Calculated properties

We ran r2SCAN-L on Li2TiBr6 [P-31m, No. 162] and found that its calculated VBM–CBM gap is 1.74 eV.
We ran SevenNet-0+D3(BJ) (machine-learned potential) on Sr2LaO3F [P4/nmm] and found that its average volume per atom is 19.2 Å^3/atom.
We ran PBEsol on Ag4In2Sn [R-3m, No. 166] and found that its density of states within about 0.2 eV of the Fermi energy is 0.347 states/eV per atom.
When Mn3CoGa4 [P4/mmm, No. 123] is calculated with MACE-MPA-0 (machine-learned potential), the softest optical mode frequency at q = 0 (negative if unstable) is 72.63 cm-1.
We ran PET-OMAD-S (machine-learned potential) on LaAu4Ga3 [P4/mmm] (remark: without LO-TO splitting) and found that its highest phonon wavenumber at q = 0 (without LO–TO splitting) is 218 cm-1.
When ordered Sn0.5Ge0.5Se [Pm, No. 6] (+0.75% axial strain in the [010] direction) is calculated with HSE06@PBE, the calculated VBM–CBM gap is 1.10 eV.
When Co2TiSi2 [I4/mmm] is calculated with MS1, the density of states within about 0.2 eV of the Fermi energy is 0.458 states/eV per atom.
We ran SevenNet-l3i5 (machine-learned potential) on Mn3Ga5 [Pmmm] and found that its average volume per atom is 14.2 Å^3/atom.